Calculated properties

Crystal; Case; Functional; Remark; U_eff (q = 0) [eV]
non-crystalline Al40O60; Hf substituting for Al (Hf_{Al}), average over sites; hybrid DFT (HSE06); "this method failed its lab check; a learned potential made the glass"; -0.16